DFT results

r2SCAN+rVV10 gives CoSn2I6 in C2/m, monoclinic an electron effective mass m* of 4.13 m₀.
DFT (r2SCAN) predicts that Mg2Ag4Si2Se5S3 in P1, triclinic has an electron effective mass m* of 0.20 m₀.
mBEEF predicts that CdHg2ZnTe4 in Pmm2 (remark: doubtful: the gap is so narrow that the bands may be inverted) has an electron effective mass m* of 0.02 m₀.
DFT (r2SCAN) gives MgHgSnPbP4 in I-4, tetragonal an electron effective mass m* of 0.05 m₀.
DFT (r2SCAN) gives La2OTe2 in Ibam an electron effective mass m* of 0.39 m₀.
DFT (PBEsol) predicts that RbGaGeBr2Cl4 in C2 has an electron effective mass m* of 0.95 m₀.
DFT (r2SCAN) predicts that K2Li2MgZnTe4 in Cm, monoclinic has an electron effective mass m* of 0.22 m₀.
r2SCAN+rVV10 predicts that PtTeCl2 in P-1 has an electron effective mass m* of 0.57 m₀.